Simulation summary

Within r²SCAN+U+rVV10, triclinic Cr₅(PO₄)₄ (111̄) (P1̄) is found to have an ionisation energy of 5.08 eV.
Within DFT-r2SCAN, tetragonal Zn₂GeSe₄ (101) (I4̄2m) is found to have an ionisation energy of 6.04 eV.
orthorhombic Cd₂TiO₄ (111) (Pbam) was studied in DFT-r2SCAN, where its ionisation energy equals 5.88 eV.
B1 PbTe (100) was studied in r²SCAN+rVV10, where its ionisation energy equals 4.74 eV. In experiments on PbTe (Fm-3m), the ionisation energy is 5 eV (sum of gap and electron affinity).
Within DFT-r2SCAN, monoclinic YIn₃N₄ (010) (Cm) is found to have an ionisation energy of 4.62 eV.
Within r²SCAN+rVV10, orthorhombic Ag₂S (010) (Cmcm) is found to have an ionisation energy of 6.14 eV.
Within r²SCAN+rVV10, orthorhombic SrZnSnSe₄ (110) (Ama2) is found to have an ionisation energy of 6.16 eV.
monoclinic Li₄Mo₃O₈ (001) (C2) was studied in r²SCAN+U+rVV10, where its ionisation energy equals 3.24 eV.
tetragonal Sr₂GeO₄ (001) (I4/mmm) was studied in r²SCAN+U, where its ionisation energy equals 3.88 eV.
Within DFT-r2SCAN, scheelite-type CaSeO₄ (001) is found to have an ionisation energy of 7.93 eV.
The (120) surface of NaAgGeO3 (P212121) was studied in DFT-r2SCAN, where its ionisation energy equals 5.76 eV.
tetragonal K₂UO₄ (001) (I4/mmm) was studied in DFT-r2SCAN, where its ionisation energy equals 4.17 eV.